Simulation summary

Crystal & Symmetry & System & Theory & Work function [eV] \\
\hline
Ba$_2$Pt$_6$GeAs & #166 & (11$\bar{2}$0) surface plane, 13.4 Å slab & r²SCAN & 4.22 \\
Mn$_2$Ge & - & film, in (10$\bar{1}$0) orientation,, t ≈ 14 Å, outermost Mn atoms replaced with Ti & BLYP & 3.28 \\
Au$_3$In$_4$Sn$_2$ & #119 & (1 0 0) surface plane, 4.6 Å slab & r²SCAN+SOC & 4.21 \\
WRuNi2 & I-4m2 & (100) surface, 7.4 Å film & GAM & 4.50 \\
Ta2Cr & I4/mmm & (001) surface, 14.5 Å film & r²SCAN & 4.17 \\
MnFe$_2$Ni$_2$ & #166 & (0001) surface plane, 4.0 Å slab & PBEsol+SOC & 3.91 \\
CaAu$_2$Si$_2$ & #139 & (1 0 0) surface plane, 10.8 Å slab & r²SCAN & 4.30 \\
Au$_6$CuAl$_2$ & #69 & (0 0 1) surface plane, 6.2 Å slab & r²SCAN+SOC & 4.77 \\